Q: What does PBEsol ΔSCF on r2SCAN+rVV10 geometries give for a surface O atom (bonded to H, and to Ge of the adsorbate; accepting an H bond from O, donating an H bond to O; 1.4 Å above the adsorbate-free surface's top heavy atom) beside reacted GeF4 (split into F3GeHO (with OH from the slab, with no bond to the surface) and F (on Si)) on α-cristobalite SiO2(101) with 4.9 single silanols per nm² (coverage 0.61 per nm²) (remark: its lab check passed, but had no case like this; other products may be lower)?
A: The O 1s BE (vs. E_vac of the adsorbate-free surface, one-point calibration to experiment) is 538.73 eV and the oxygen 1s core-electron binding energy shift (ΔCEBE) from the same level in the substrate is 0.79 eV.